Computed values

amorphous HfO2 with 6.7 OH per 100 Å² of surface, reaction WCl5 → WCl4* + Cl*, 1.19 nm² supercell, gas pressure 10 Pa by transition-state theory on optB88-vdW//r²SCAN+rVV10 (remark: r2SCAN+rVV10 missed its lab check on sticking probabilities; a higher saddle may lie on the way; includes a rearrangement of the surface; one patch of a glass that a learned potential made; other bonds change too; the product can fall back, so it assumes a further step that takes 1 s) => log10 of the net rate per site in s⁻¹ at 150 °C, ignoring competing reactions 4.1, log10 of the net rate per site in s⁻¹ at 250 °C, ignoring competing reactions 3.9, log10 of the net rate per site in s⁻¹ at 350 °C, ignoring competing reactions 3.6, log10 of the net rate per site in s⁻¹ at 450 °C, ignoring competing reactions 3.1
gas-phase dissociative electron attachment e⁻ + GaCl2(OtBu) → GaCl2⁻ + OtBu by PBE0-D3(BJ)//ωB97X-D3(BJ) (remark: not checked against measurements) => thermodynamic threshold energy at 0 K 0.58 eV
GaAs, arsenic–gallium divacancy (V_As–V_Ga), charge-state-specific ground-state geometry by r2SCAN meta-GGA (remark: one charge would lose its carrier to a band) => E(+/0) - E_VBM -0.03 eV, pressure coefficient of the energy separation from the VBM up to the (+1/0) level -15 meV/GPa, pressure dependence of the (+1/0) level depth below EC, d(EC − ET)/dP 126 meV/GPa
a 3-atom Sb cluster on graphene, lowest flat-lying form by r²SCAN+rVV10 => minimum intra-cluster Sb-Sb bond length 2.70 Å, nearest-neighbor distance to a surface C atom 3.55 Å, cluster net charge from Bader analysis 0.04 e, μ_spin(cluster), Hirshfeld 0.9 μ_B, cluster–substrate binding energy excluding the relaxation of the detached cluster (positive = bound) 0.49 eV
gas-phase dissociation MoCp2(NH2)⁺ → MoCp2 + NH2⁺ by ωB97M-V//ωB97X-D3(BJ) (remark: not checked against measurements) => ΔE_diss(0 K) 8.25 eV
gas-phase reaction Sc(allyl)3 → Sc(allyl)2 + allyl by ωB97M-V//PBE0-D3(BJ) (remark: not checked against measurements) => ΔH_diss(298 K) of the bond 290.0 kJ/mol, ΔG_rxn at 298 K and 1 bar 237 kJ/mol, ΔG_rxn at 500 K and 1 bar 200 kJ/mol, ΔG_rxn at 700 K and 1 bar 164 kJ/mol
amorphous In-Ga-Zn oxide (In:Ga:Zn = 5:1:6), O atom (bonded to 1 In, 1 Ga and 1 Zn; 3.16 Å from the defect) at an O vacancy (charge +2; the missing O was bonded to 2 In and 1 Ga; nearest metals In at 2.2 Å, Ga at 2.5 Å, Zn at 3.2 Å, Zn at 3.3 Å and In at 3.3 Å) by r2SCAN meta-GGA (remark: such values missed their lab check; a learned potential made the glass; includes a lasting rearrangement of the glass) => oxygen-17 quadrupolar coupling C_Q 4.26 MHz, EFG asymmetry parameter η 0.88
gaseous TaMeCl2⁺, doublet, cation of: dichloro(methyl)tantalum by ωB97X-D3(BJ) => Ta partial atomic charge (Hirshfeld) 0.86 e, charge on the methyl ligand from Hirshfeld population analysis 0.07 e, Hirshfeld charge on each Cl atom 0.03 e, Hirshfeld atomic spin population of tantalum 0.96, Hirshfeld spin population ρs(CH₃) 0.02, Hirshfeld spin population ρ_spin of each Cl 0.01
H diffusion into the Rh(111) surface, θ_H = 1.8 atoms/nm², lowest subsurface minimum ≤ 2.15 Å deep → lowest minimum 2.15–4.3 Å deep, tunneling excluded by r²SCAN+rVV10 + harmonic transition-state theory on rescaled rev-vdW-DF2 geometries and vibrations (remark: the slab may have a lower magnetic state) => lg(k/s⁻¹) at 200 °C 5.9, lg(k/s⁻¹) at 300 °C 7.1, lg(k/s⁻¹) at 400 °C 8.0
wz-AlN with a cation-site Lu concentration of 8.33%, (0001) film, equibiaxial strain -1%, one SQS realization, cell contents Al44Lu4N48 by r2SCAN meta-GGA (remark: the same calculation in r2SCAN+rVV10 missed its lab check) => kt2 (electromechanical coupling) 6.4 %
W(110) (clean surface), 3-hexyne adsorbed, cell footprint 1.13 nm² by transition-state theory on r²SCAN+rVV10 => Arrhenius activation energy for molecular desorption (250 °C) 5.01 eV, log10 of the prefactor of molecular desorption in s⁻¹ at 250 °C 19.1, common logarithm of k_des in s⁻¹ for the molecularly adsorbed species leaving intact at 150 °C -40.7, common logarithm of k_des in s⁻¹ for the molecularly adsorbed species leaving intact at 250 °C -29.2, common logarithm of k_des in s⁻¹ for the molecularly adsorbed species leaving intact at 350 °C -21.5, common logarithm of k_des in s⁻¹ for the molecularly adsorbed species leaving intact at 450 °C -15.9
Cu2O(100) with 5.6 bridging OH per nm² (a model of copper's native oxide), HfCl4 adsorbed on a full inhibitor layer of 3-hexyne (bound by hexyne + H* → C6H11*; 2.8 per nm²), less one molecule per cell,, 1.43 nm² cell by transition-state theory on rev-vdW-DF2//r²SCAN+rVV10 (remark: not checked against measurements; with estimated vibrations) => Arrhenius activation energy for molecular desorption (250 °C) 0.96 eV, common logarithm of k_des in s⁻¹ for the molecularly adsorbed species leaving intact at 150 °C 5.6, common logarithm of k_des in s⁻¹ for the molecularly adsorbed species leaving intact at 250 °C 7.9, common logarithm of k_des in s⁻¹ for the molecularly adsorbed species leaving intact at 350 °C 9.3
oxygen vacancy in amorphous mixed In–Ga oxide, metal ratio In:Ga = 2:1, 180-atom model no. 7 by HISS + transition-state theory with r²SCAN prefactors (remark: a learned potential made the glass; not checked against measurements; corrected for the glass's own relaxation) => log10 D (cm²/s) at 100 °C, q = +2 -24.5, log10 D (cm²/s) at 200 °C, q = +2 -19.4, log10 D (cm²/s) at 300 °C, q = +2 -16.1, log10 D (cm²/s) at 400 °C, q = +2 -13.7
bare Ru(0001) slab, C atom (bonded to F and 2 C, and to Ru of the surface; C-F 1.38 Å, C-C 1.47 to 1.50 Å, C-surface Ru 2.15 Å) of intact adsorbed hexafluorobutadiene, coverage = 0.99/nm2 by r²SCAN ΔSCF on r²SCAN+rVV10 geometries (remark: its lab check passed, but had no case like this) => C 1s core-level binding energy relative to EF (calibrated against one experimental peak) 285.49 eV
the gas-phase reaction Cd(OMe)2 → CdH(OMe) + HCHO by transition-state theory on ωB97M-V//PBE0-D3(BJ) (remark: not checked against measurements) => log10 of the first-order rate coefficient at the high-pressure limit, in s⁻¹, at 200 °C -3.4, log10 of the first-order rate coefficient at the high-pressure limit, in s⁻¹, at 300 °C -0.5, log10 of the first-order rate coefficient at the high-pressure limit, in s⁻¹, at 400 °C 1.5
adsorbate-free Cu(111) surface, ordered monolayer of the thiol C11H24OS (R-SH → RS* + ½ H2, R = 11-hydroxyundecyl), 5.21 molecules per square nanometre, with 2 in the computational cell by rev-vdW-DF2 (remark: not checked against measurements) => work function of the bare surface 5.07 eV
cubic Mo3Al [Pm-3n], diffusion of interstitial O, O surrounded by 4 Mo and 1 Al at the rate-determining saddle point for three-dimensional diffusion by r2SCAN meta-GGA => lower O vibrational frequency ħω normal to the jump path in a rigid host lattice 60 meV, upper local-mode energy ħω_⊥ of oxygen transverse to the path (frozen host) 98 meV
AlEt3 adsorbed on Si(111), with one CH3 on each top Si atom, molecular adsorption, coverage 0.87 nm⁻² by r²SCAN+rVV10 (remark: not checked against measurements; counts from the monomer, though the vapour can be largely dimers) => energy of adsorption, negative when adsorption is favorable -0.60 eV
cubic BN, O dopant on a N site, charge 0, spin 1/2, about Td symmetry, nucleus: N with 4 B at 1.56 to 1.57 Å, 3.88 Å from the atom with the most spin, mean of 12 alike by HSE06 hybrid DFT (remark: this charge is never the stable one; may not be the lowest state of this charge; not fully relaxed; the cell is far too small for this state) => smallest-magnitude principal value of the ¹⁴N hyperfine tensor 12.2 MHz, intermediate-magnitude principal value of the ¹⁴N hyperfine tensor 12.2 MHz, principal ¹⁴N hyperfine coupling constant of largest magnitude 12.2 MHz, core-polarization contribution to the ¹⁴N isotropic hyperfine coupling constant 0.31 MHz
gas-phase ion-pair formation e⁻ + PdCl2(PMe3) → PdCl2⁻ + PMe3⁺ + e⁻ by B2GP-PLYP-D3(BJ)//ωB97X-D3(BJ) (remark: not checked against measurements) => thermodynamic threshold energy at 0 K 7.00 eV
amorphous InGaZnO_x (In/Ga/Zn molar ratio 2/1/1), In atom (bonded to 5 O at 2.06 to 2.24 Å), defect-free quenched configuration #5 by r²SCAN with semicore states (remark: such values missed their lab check, which had only other elements; a learned potential made the glass) => ¹¹⁵In nuclear quadrupole coupling constant (C_Q) 288 MHz
monoclinic NaGe6As6 [C2/m], structure optimized with r2SCAN, axes chosen so that a > c > b by LAK + Boltzmann transport with a constant mean free path (remark: not checked against measurements) => orbital magnetoresistance with the field perpendicular to the current (three-axis average, field × mean free path = 100 T nm) 2.1 %, orbital magnetoresistance with the field perpendicular to the current (three-axis average, field × mean free path = 1000 T nm) 60 %, longitudinal orbital MR (three-axis average, field × mean free path = 100 T nm) 1.0 %, longitudinal orbital MR (three-axis average, field × mean free path = 1000 T nm) 22 %
missing O atom with S added, near the boundary of amorphous HfO2 on amorphous In2O3, a-HfO2 side of interface 1, d = 1.0 Å by HSE06 hybrid DFT (remark: one site in one model) => spin-only total magnetic moment of the supercell, charge state +1 1 μ_B, length of the shortest bond formed by the S atom, with In, charge state +1 2.421 Å, q_IAO(S), charge state +1 -0.22 e, maximum Hirshfeld spin moment on a single atom (S), charge state +1 0.41 μ_B
gaseous Mo(CF3)F5⁻, doublet, anion of: pentafluoro(trifluoromethyl)molybdenum by ωB97X-D3(BJ) => Mo partial atomic charge (Hirshfeld) 0.84 e, Hirshfeld charge of the trifluoromethyl group -0.40 e, min. Hirshfeld charge, single terminal F on central Mo -0.33 e, maximum partial charge (Hirshfeld) of any monatomic F ligand on the central Mo -0.24 e, Hirshfeld atomic spin population of molybdenum 0.81, Hirshfeld spin population on the CF3 ligand 0.01